First-principles data

1. hafnium zirconium phosphide HfZr₃P₄ (#221), antimony on the phosphorus site (next to 2 Hf and 4 Zr), 1-in-16 replacement: PET-MAD-S 1.6 (machine-learned potential) ΔE_sub 2.08 eV
2. As₃Ga₇P₄ (#44), aluminum on the gallium site (next to 3 As and 1 P), 1-in-14 replacement: DFT (r2SCAN) ΔE_sub -0.35 eV